First-principles data

## LaSc2Zn3 in P4/mmm, No. 123
DFT (r2SCAN) results
imaginary part of the dielectric constant due to interband transitions at 3 eV: 10
imaginary part of the dielectric constant due to interband transitions at 5 eV: 6.7

## Pd3Ga in I4/mcm
DFT (r2SCAN) results
imaginary part of the dielectric constant due to interband transitions at 3 eV: 11
imaginary part of the dielectric constant due to interband transitions at 5 eV: 7.5